{"compound": "Ru(0001), with a quarter layer of O in hcp hollows (2×2)", "system": "reaction Ru(EtCp)2 → C14H17Ru* + H* (by C-H scission, on the surface's metal atoms; Ru(EtCp)2 = bis(ethylcyclopentadienyl)ruthenium), 1.01 nm² cell", "method": "optB88-vdW//r2SCAN+rVV10", "remark": "not checked against measurements", "reaction energy (from the separated reactants to the adsorbed products, with the surface annealed) [eV]": -1.24}
{"compound": "interstitial Ga solute atom in hydrogenated amorphous silicon carbonitride SiCN:H (39% H)", "system": "mean over cells' lowest sites", "method": "r2SCAN+rVV10 on r2SCAN geometries", "remark": "not checked against measurements; the glass is a bond-switching model", "transition level above valence band (+1/0) [eV]": 2.01}
{"compound": "Cu (copper)", "space_group": "Fm-3m, no. 225", "system": "pair of boron and oxygen interstitials, 108-site supercell", "method": "PBEsol on rescaled r2SCAN geometries", "remark": "not checked against measurements; the lone B has another site of nearly the same energy; only an order of magnitude, with no vibrational entropy", "log10 of the equilibrium pairing constant (the pairs' concentration over the product of the lone atoms', all per host atom, in dilute solution at 100 °C)": 4.2, "log10 of the equilibrium pairing constant (the pairs' concentration over the product of the lone atoms', all per host atom, in dilute solution at 400 °C)": 2.8}
{"compound": "gas-phase dissociative ionization e⁻ + GeCl3(NMe2) → GeCl3 + NMe2⁺ + 2 e⁻", "method": "PBE0-D3(BJ)//ωB97X-D3(BJ)", "remark": "not checked against measurements; a ground state's spin is unsure; the ion is taken intact, though it has a lower isomer", "thermochemical threshold energy at 0 K [eV]": 11.59}
{"compound": "amorphous In-Ga-Zn-O (In:Ga:Zn = 4:2:3)", "system": "In atom (bonded to 5 O at 2.03 to 2.25 Å), defect-free, quenched sample 6", "method": "r2SCAN", "remark": "such values missed their lab check, which had only other elements; a learned potential made the glass", "quadrupole coupling C_Q of ¹¹⁵In [MHz]": -218, "field-gradient asymmetry η": 0.55}
{"compound": "an O vacancy near the interface of amorphous HfO2 on amorphous InGaZnO4", "system": "5.7 Å into the amorphous HfO2 from interface 1, total charge +2, reaction: H in the O vacancy + H on a nearby anion → the vacancy + H2", "method": "r2SCAN", "remark": "one path at one site in one model; the reactants have a lower arrangement; the products have a lower arrangement; only H's modes are counted; not checked against measurements", "zero-point correction to the forward barrier (with hydrogen) [eV]": -0.127, "zero-point correction to the forward barrier (with deuterium) [eV]": -0.090, "zero-point correction to the reverse barrier (with hydrogen) [eV]": -0.069, "zero-point correction to the reverse barrier (with deuterium) [eV]": -0.049, "zero-point correction to the reaction energy (with hydrogen) [eV]": -0.058, "zero-point correction to the reaction energy (with deuterium) [eV]": -0.041}
{"compound": "HfCl4 on clean β-Ga2O3(010)", "system": "coverage 0.73 per nm², intact", "method": "r2SCAN+rVV10", "remark": "the surface is metastable, as it has a lower form; at best metastable, as a reacted form is lower in r2SCAN+rVV10; a bond of the surface opens", "net Bader charge on the adsorbate [e]": 0.11, "vacuum level shift on adsorption [eV]": 0.44}
{"compound": "alpha-aluminium oxide", "space_group": "R-3c, no. 167", "system": "Zr substituting for Al (Zr_Al), charge 0, spin 1/2, about C1 symmetry, nucleus: Al with 6 O at 1.80 to 2.00 Å, 3.25 Å from the atom with the most spin", "method": "r2SCAN on HSE06 geometries", "remark": "the isotropic part lacks core polarization", "isotropic ²⁷Al hyperfine coupling a [MHz]": 16.5, "axial ²⁷Al hyperfine coupling b (A∥ = a + 2b) [MHz]": 0.86}
{"compound": "IrCl2(NH2)⁻(g) → IrCl(NH2)(g) + Cl⁻(g)", "method": "ωB97M-V//ωB97X-D3(BJ)", "remark": "not checked against measurements; includes a large, rough spin-orbit shift; a ground state's spin is unsure", "dissociation energy at 0 K [eV]": 1.98}
{"compound": "dissociation of adsorbed Al(CH3)Cl into adsorbed Al(CH3) and Cl on Rh(211)", "method": "harmonic transition-state theory on rev-vdW-DF2", "remark": "this method missed its lab check on barriers", "log10 of the forward rate constant in s⁻¹ (200 °C)": 11.1, "log10 of the forward rate constant in s⁻¹ (300 °C)": 11.4, "log10 of the forward rate constant in s⁻¹ (400 °C)": 11.5, "log10 of the backward rate constant in s⁻¹ (300 °C, per site at unit coverages)": 6.0}
{"compound": "methylated amorphous SiO2 (a model of SiOCH), with 2.8 Si-CH3 and 1.4 OH per nm²", "system": "reaction O-H* + Ru(EtCp)2 → O-Ru(EtCp)* + EtCpH (Ru(EtCp)2 = bis(ethylcyclopentadienyl)ruthenium), 1.45 nm² cell, gas at 10 Pa", "method": "transition-state theory on ωB97M-V//r2SCAN+rVV10", "remark": "r2SCAN+rVV10 missed its lab check on sticking probabilities; a higher saddle may lie on the way; one patch of a glass that a learned potential made; the slab may have a lower form", "Arrhenius activation energy of the reaction from the adsorbed state (250 °C) [eV]": 2.21, "log10 of the rate constant of the reaction from the adsorbed state in s⁻¹ (250 °C)": -9.1, "log10 of the reverse rate constant in s⁻¹ (250 °C)": 5.5, "log10 of the forward rate per site in s⁻¹, ignoring the reverse reaction (250 °C)": -14.6}
{"compound": "4H-carborundum", "space_group": "P63mc, no. 186", "system": "Y substituting for C (Y_C), 4H polytype, quasi-cubic (k) C site, charge +3, Y relaxed off the site, like an interstitial beside a vacancy, no free-carrier scattering, 1e20 defects/cm³", "method": "HSE06 (partly with r2SCAN force constants) + T-matrix and Boltzmann transport", "remark": "the same calculation in r2SCAN missed its lab check on dopants that give free carriers; the defect's scattering is probably a little low; from a small supercell, whose images affect the defect strongly", "lattice thermal conductivity at 300 K (perpendicular to c) [W/(m K)]": 133, "lattice thermal conductivity at 300 K (along c) [W/(m K)]": 128}
{"compound": "one Rh interstitial in organosilicate glass (SiCOH) with one CH3 per Si", "system": "charge 0, mean over cells", "method": "r2SCAN+rVV10 on r2SCAN geometries", "remark": "not checked against measurements; the glass is a bond-switching model", "barrier to migrate 10 Å from its lowest site [eV]": 1.34}
{"compound": "bare W(110) surface", "system": "C atom (in C8H23N4Ti; bonded to 3 H and N; one of 6 alike) of reacted Ti(NMe2)4 (split into C8H23N4Ti (on W) and H (on W)), coverage 0.88 per nm²", "method": "RPBE ΔSCF on r2SCAN+rVV10 geometries", "remark": "its lab check passed, but had no case like this; other products may be lower; the hole is probably overscreened in this small cell; a charge-transfer final state, so the main line may lie higher", "core-level C 1s binding energy (from the Fermi level, calibrated to one measured line) [eV]": 286.38}
{"compound": "dissociative electron attachment to gas-phase IrHF3 yielding F⁻ and IrHF2", "method": "CCSD(T)//ωB97X-D3(BJ)", "remark": "not checked against measurements", "thermochemical threshold energy at 0 K [eV]": -0.61}
{"compound": "amorphous In-Ga-Zn-O (In:Ga:Zn = 1:3:2)", "system": "In atom (bonded to 5 O at 2.08 to 2.24 Å), defect-free, quenched sample 2", "method": "LAK on r2SCAN geometries", "remark": "such values missed their lab check, which had only other elements; a learned potential made the glass", "quadrupole coupling C_Q of ¹¹⁵In [MHz]": 328}
{"compound": "Ta-site Ag in amorphous Ta50N32O18", "system": "mean over sites", "method": "PBEsol on r2SCAN geometries", "remark": "not checked against measurements; a learned potential made the glass; some hops differ from the host atom's; only 2 sites gave a value; sites were chosen for an easy hop of the host's atom", "activation energy of the vacancy hop relative to Ta's own (barrier difference less binding) [eV]": -0.71}
{"compound": "gas-phase reaction Ga(OAc) → Ga + OAc", "method": "a collision-limit estimate on r2SCAN-D4//PBE0-D3(BJ)", "remark": "not checked against measurements", "log10 of an upper bound on the high-pressure rate constant in s⁻¹ (200 °C)": -30.9, "log10 of an upper bound on the high-pressure rate constant in s⁻¹ (300 °C)": -22.6, "log10 of an upper bound on the high-pressure rate constant in s⁻¹ (400 °C)": -16.8}
{"compound": "the reaction CH3C(CH2)N* → CH2C(CH2)N* + H* on Ni/Si-terminated NiSi(111)", "method": "harmonic transition-state theory on r2SCAN+rVV10//rev-vdW-DF2", "remark": "the same calculation in rev-vdW-DF2 missed its lab check on barriers", "log10 of the forward rate constant in s⁻¹ (200 °C)": 1.8, "log10 of the forward rate constant in s⁻¹ (300 °C)": 3.6, "log10 of the forward rate constant in s⁻¹ (400 °C)": 5.0}
{"compound": "RhAl", "space_group": "Pm-3m", "system": "free-standing 1.94 nm thick (100) film, 13 atomic layers, both faces Al-terminated", "method": "r2SCAN", "remark": "not checked against measurements; magnetic here, unlike the bulk, perhaps spuriously", "excess energy over the bulk crystal (0 K, surplus atoms referred to Al metal) [eV/atom]": 0.143, "excess energy per nominal surface area (0 K, surplus atoms referred to Al metal) [J/m²]": 1.68}
{"compound": "isolated neutral Mn–Bi diatomic system", "system": "lowest electronic state found, relative to the separate atoms", "method": "scalar-relativistic MP2", "remark": "not checked against measurements", "interaction energy (0.45 Å apart) [eV]": 3640.9, "interaction energy (0.5 Å apart) [eV]": 2645.1, "interaction energy (0.6 Å apart) [eV]": 1435.5, "interaction energy (0.7 Å apart) [eV]": 811.3, "interaction energy (0.8 Å apart) [eV]": 485.4, "interaction energy (0.9 Å apart) [eV]": 304.9}
{"compound": "InGaZnO4 (space group R3m) doped with 1.4×10²¹ cm⁻³ W on 11.1% of the Zn sites", "system": "crystal with Ga and Zn in separate layers, periodic array of neutral dopants, at the undoped r2SCAN lattice, site symmetry m, no spin-orbit coupling", "method": "r2SCAN", "remark": "not checked against measurements", "mean energy of the lowest majority-spin W d level in the conduction band (above the valence band edge) [eV]": 2.43, "bottom of the lowest majority-spin W d level in the conduction band (above the valence band edge) [eV]": 2.40, "top of the lowest majority-spin W d level in the conduction band (above the valence band edge) [eV]": 2.46, "filling of the lowest majority-spin W d level in the conduction band [%]": 100, "share on W of the lowest majority-spin W d level in the conduction band [%]": 71}
{"compound": "gaseous SnF4(OH2)", "system": "name: aquatetrafluorotin", "method": "binary-encounter-Bethe (BEB) theory on Hartree-Fock orbitals with an ωB97M-V threshold", "remark": "not checked against measurements; its ionization threshold is unsure", "peak total electron-impact ionization cross section [Å²]": 8.43, "electron energy at the peak of the ionization cross section [eV]": 114}
{"compound": "a-InGaZnO4 model prepared by cooling at 270 K/ps", "system": "In atom (bonded to 6 O; 2.79 Å from the defect) at interstitial H (charge +1; as a hydroxyl; nearest metals In at 2.7 Å, Zn at 2.8 Å, In at 2.8 Å, In at 3.1 Å and In at 3.1 Å)", "method": "r2SCAN", "remark": "such values missed their lab check, which had only other elements; a learned potential made the glass; includes a lasting rearrangement of the glass", "quadrupole coupling C_Q of ¹¹⁵In [MHz]": -141, "field-gradient asymmetry η": 0.42}
{"compound": "HfZrO4 (hafnium zirconate)", "space_group": "Pc, no. 7", "system": "Pt substituting for Hf (Pt_Hf), net spin 1 μB at charge -3 and 0 μB at charge -4", "method": "HSE06", "remark": "it has rearranged away from the named sites; one charge is never the lowest (negative U); such values missed their lab check", "relaxation energy (charge -3, from the geometry of charge -4) [eV]": 1.50, "relaxation energy (charge -4, from the geometry of charge -3) [eV]": 1.51}
{"compound": "clean Si0.75Ge0.25(001)-(2×1) strained to Si (−1.0%)", "system": "reaction P (adatom) + Si (top layer) → P (top layer) + Si (adatom) (an adatom's exchange into the top layer), 2.36 nm² cell", "method": "r2SCAN+rVV10", "remark": "not checked against measurements; one random arrangement of the alloy", "reaction energy [eV]": 0.22, "reaction energy (to the product, at the best site found) [eV]": 0.17}
{"compound": "gas-phase reaction WHF4 → WF3 + HF", "method": "ωB97M(2)//PBE0-D3(BJ)", "remark": "not checked against measurements", "reaction enthalpy at 298 K [kJ/mol]": 194.7}
{"compound": "bare Co(0001)", "system": "C atom (in C5H5Mg; bonded to H, 2 C and Mg; one of 5 alike) of reacted MgCp2 (split into C5H5Mg (on Co) and C5H5 (on Co)), coverage 1.19 per nm²", "method": "r2SCAN on r2SCAN+rVV10 geometries", "remark": "other products may be lower", "Bader charge of C (ground state) [e]": -0.15}
{"compound": "polar orthorhombic (Pca21) ZrO2 with Gd on 6.25% of the cation sites and compensating vacancies on 1.56% of the O sites", "system": "(001) film at +3% biaxial strain, one quasi-random Zr30Gd2O63 cell, single domain, axis 1 the long one and 3 along the polarization as counted from fluorite", "method": "LDA", "remark": "not checked against measurements", "piezoelectric constant e33 [C/m²]": -2.27, "piezoelectric constant e31 [C/m²]": -2.32, "piezoelectric constant e32 [C/m²]": -1.88, "piezoelectric constant e15 [C/m²]": -0.39, "piezoelectric constant e24 [C/m²]": 0.61}
{"compound": "2×1-reconstructed Si(100) slab with both atoms of every dimer singly F-terminated", "system": "Xe atom (no bond to the surface) of reacted XeF2 (split into Xe (with no bond to the surface) and 2 × F (on Si)), coverage 0.85 per nm²", "method": "r2SCAN ΔSCF on r2SCAN+rVV10 geometries", "remark": "not checked against measurements; other products may be lower", "core-level Xe 3d5/2 binding-energy shift (relative to Xe bonded to 2 F in gaseous XeF2) [eV]": -4.04, "initial-state part of the Xe 3d5/2 shift (relative to Xe bonded to 2 F in gaseous XeF2) [eV]": -3.04, "final-state (screening) part of the Xe 3d5/2 shift (relative to Xe bonded to 2 F in gaseous XeF2) [eV]": -1.00}
{"compound": "formation of Al* and N(CH3)2* from Al(N(CH3)2)* over the Al-terminated (110) facet of Al3Ti", "method": "rev-vdW-DF2", "remark": "this method missed its lab check", "activation barrier from the adsorbed reactant [eV]": 0.66}
{"compound": "substitutional H on an O site in amorphous gallium zinc oxide (Ga/Zn = 5/1)", "system": "charge +1, with H bonded to Ga at 1.58 Å, Ga at 2.13 Å, and 2.35 Å from the nearest O", "method": "r2SCAN", "remark": "a learned potential made the glass; this method's wavenumbers just missed their lab check", "highest harmonic wavenumber of H [cm-1]": 1863, "Bader charge of H [e]": -0.47}